First-principles data

Crystal  Space group  System  Functional  Remark  Result  measured
gallium aluminum arsenide GaAl$_6$As$_7$  No. 146  neutral Al vacancy (site 1 of 2), 56-atom cell  hybrid DFT (HSE06)  -  calculated widest DOS gap near the Fermi level E$_F$ 1.105 eV; calculated occupied-unoccupied gap 0.625 eV; cell spin magnetic moment 3 Bohr magnetons; largest local magnetic moment (spin contribution) 0.340 Bohr magnetons  -
ordered WS$_{0.5}$Te$_{1.5}$  No. 6  substitutional Sb impurity at the W site (site 2 of 4), 25% Sb  r²SCAN+D3(BJ)  -  length of lattice vector a 6.217 Å; unit-cell edge length b 3.438 Å; unit cell dimension c 14.24 Å; mean distance between the dopant and its 2 nearest neighbours 2.589 Å; change in cell volume per atom 2.687 %  -
scheelite-type ScVO$_4$  -  substitutional Hf impurity at the vanadium site, 1 in 10  DFT (PBEsol)  -  cell spin magnetic moment 1 Bohr magnetons; largest local magnetic moment (spin contribution) 0.090 Bohr magnetons  -
Ca2SnO4  Pbam  (100) surface, 14.3 Å film  DFT (LDA)  -  ionization energy 5.91 eV  -
La-Ag-Sn compound La$_4$Ag$_3$Sn  No. 139  (100) face, 13.5 Å film  DFT (r2SCAN)  -  vacuum work function 3.10 eV  -
bismuth telluride Bi$_2$Te$_3$  No. 160  2D sheet, 1 layer  HLE17  -  ionization energy 6.65 eV  Bi2Te3 (R-3m): ionisation energy = 5.3 eV (photoemission threshold)
YRh2Zn2  P4/mbm  (100) surface, 14.4 Å film  r²SCAN-L  -  density of states N(E) averaged over approximately E$_F$ ± 0.2 eV 0.412 states/eV per atom  -
Ga$_2$Al$_4$N$_3$As$_3$  No. 156  substitutional Hg impurity at the Al site (next to 4 As), 1 in 12  DFT (r2SCAN)  -  energy of substitution 1.87 eV  -
Y4AlS3  Cmmm  P substituting for S (site 2 of 2), 1 in 12  hybrid DFT (HSE06)  -  density of states N(E) averaged over approximately E$_F$ ± 0.4 eV 0.270 states/eV per atom  -
LaGe$_2$TaO$_8$  No. 82  substitutional Sr impurity at the La site, 1 in 4  r²SCAN+D3(BJ)  doubtful: the moment doesn't fit the electron count, so bands are partly filled on this k-mesh  cell spin magnetic moment 0.554 Bohr magnetons; largest local magnetic moment (spin contribution) 0.027 Bohr magnetons  -
ReSTe  No. 2  2D sheet, 1 layer  DFT (LDA)  -  electron affinity (EA) 4.19 eV  -
Zr-Co-Au compound Zr$_2$Co$_2$Au  No. 127  (101) face, 10.3 Å film  DFT (r2SCAN)  -  vacuum work function 3.59 eV  -
rubidium magnesium iridium chloride RbMgIrCl$_6$  No. 149  neutral F interstitial, 27-atom cell, from the pure elements  DFT (r2SCAN)  -  E$_f$ -1.39 eV  -
zirconium gallium nitride Zr$_{10}$Ga$_6$N  No. 162  -  DFT (r2SCAN)  -  atomic volume 19.0 Å3/atom  -
Nb5W3  P4/mmm  (110) surface, 9.1 Å film  r²SCAN+SOC  -  calculated electronic band gap 0.00 eV  -
ordered AlP$_{0.8}$Sb$_{0.2}$  No. 82  neutral Al-on-Sb antisite defect, 40-atom cell, from the pure elements  hybrid DFT (HSE06)  -  E$_f$ 3.34 eV  -
Fe-Pd-Ni compound FePd$_2$Ni$_7$  No. 10  substitutional Co impurity at the Pd site, 1 in 6  MACE-MPA-0 (machine-learned potential)  -  energy of substitution -0.07 eV  -
molybdenum tin selenide Mo$_2$SnSe$_6$  No. 8  -  rVV10  -  density of states N(E) averaged over approximately E$_F$ ± 0.4 eV 0.399 states/eV per atom  -
In$_2$Ga$_2$SSe$_3$  No. 156  substitutional Mn impurity at the In site (next to 1 In and 3 S), 1 in 8  r²SCAN+D3(BJ)  -  calculated widest DOS gap near the Fermi level E$_F$ 0.844 eV; calculated occupied-unoccupied gap 0.000 eV  -
hexagonal ZnS  -  substitutional Na impurity at the Zn site, 1 in 18  vdW-DF2  -  energy of substitution 0.80 eV  -
Ge7Si6C3  R3m  -  DFT (LDA)  -  enthalpy of formation 0.42 eV atom⁻¹  -
strontium silver copper antimonide SrAgCu$_2$Sb$_2$  No. 164  (10-10) face, 11.4 Å film  WC  -  vacuum work function 4.26 eV  -
fergusonite LaNbO$_4$  -  substitutional Lu impurity at the La site, 1 in 4  PET-OMat-S (machine-learned potential)  -  energy of substitution 0.25 eV  -
Sc$_8$P$_3$Te$_3$S  No. 166  neutral Sc vacancy (5-fold site), 30-atom cell, from the pure elements  SCAN+rVV10  doubtful: it includes the strain energy of another functional's geometry  E$_f$ 2.22 eV  -